First-principles data

We ran DFT (PBEsol) on ScPt2Zn2Ga2 in R-3m (remark: without LO-TO splitting) and found that its top zone-centre optical mode is 267 1/cm.